Computed values

Calculations on Sn3Si in Imm2 (under an applied pressure of 0.5 GPa) with r²SCAN yield a lattice constant a of 4.419 Å, a lattice constant b of 14.53 Å, a length of lattice vector c of 7.657 Å, a density ρ of 5.191 g/cm³, an average nearest-neighbor distance of 2.624 Å and a smallest first-neighbour distance of tin of 2.636 Å.
With r²SCAN, we obtain for Zr4Te5S in C2/m a cell volume per atom of 26.8 Å3/atom.
Calculations on ZnAl2O4 spinel (uniaxial strain ∥ [110]: +0.5%) with rigid-ion Morse (force field) yield a strain-induced change in total energy of 0.175 meV per atom and a longitudinal stress in uniaxial tension (+) or compression (−) of 1.189 GPa.
With GGA-PBEsol, we obtain for Cu3FeSe2S2 in Cmm2 a net magnetic moment μ of 0.38 μB/atom.
Calculations on NaCdCO3F in P-6m2 with GGA-PBEsol yield a lowest zone-center optical phonon frequency (negative if imaginary) of -190.1 cm-1, a direction-averaged optical dielectric constant of 2.726, a directionally averaged long-wavelength refractive index of 1.651 and a Δn (n_e − n_o) of -0.174.
With r²SCAN+D3(BJ), we obtain for Ta3MoSe8 in Imm2 (-0.5% uniaxial strain along [100]) a lattice constant a of 3.400 Å, a lattice constant b of 25.84 Å, a length of lattice vector c of 5.937 Å, a density ρ of 8.091 g/cm³, an average nearest-neighbor distance of 2.569 Å and a smallest first-neighbour distance of molybdenum of 2.549 Å.
Calculations on CoPS in Pmn21 with PET-OMat-S (machine-learned potential) yield a formation energy of -0.56 eV atom⁻¹.
With BEEF-vdW, we obtain for HfTa2C in Cmcm (remark: doubtful: it includes the strain energy of another functional's geometry) a configurational energy relative to the ordered Cmmm structure containing 67% unlike pairs of 133.3 meV per atom.
With OFR2, we obtain for ZrW2SeS5 in Cm a calculated bandgap energy of 0.00 eV.
With SCAN+rVV10, we obtain for Ca2CrP3 in P-1 (-2% biaxial strain in the (001) plane) an electronic density of states near the Fermi level (within about 0.4 eV) of 0.392 states/eV per atom.
With PET-OMat-S (machine-learned potential), we obtain for HfNb3N2 in P4mm a Voigt–Reuss–Hill shear modulus of 80.54 GPa, an isotropic Young's modulus in the Voigt–Reuss–Hill (VRH) scheme of 213.8 GPa, a second-order elastic constant C11 of 315.2 GPa, a second-order elastic constant C12 of 165.6 GPa, a second-order elastic constant C13 of 159.7 GPa and a second-order elastic constant C33 of 267.4 GPa.
Calculations on W3MoO12 in I4mm with HSE yield a cell volume per atom of 13.9 Å3/atom.
Calculations on Pb2Ga2O5 in Immm (on the lattice of Pb2Al2O5) with SOGGA yield a calculated smallest valence-to-conduction band gap at the same k-point of 1.968 eV.
Calculations on Co2HfSi2 in I4/mmm with MVS yield an electronic density of states near the Fermi level (within about 0.2 eV) of 0.550 states/eV per atom.
With WC, we obtain for YPd5Al2 in I4/mmm (at 20 GPa) an electronic density of states near the Fermi level (within about 0.2 eV) of 0.235 states/eV per atom.
With GGA-PBEsol, we obtain for BeCd4S5 in I-4 (ε_biax = +0.75% in the (001) plane) a cell volume per atom of 22.1 Å3/atom.